We ran r2SCAN on Ta5Al3B (P63/mcm) and found that its Ta 5d electron count per atom (filled states) is 4.0, its band center ε_5d − EF of occupied Ta states is -2.35 eV, its Al 3p electron count per atom (filled states) is 2.3, its band center ε_3p − EF of occupied Al states is -2.84 eV, its B 2p electron count per atom (filled states) is 2.5 and its band center ε_2p − EF of occupied B states is -3.58 eV.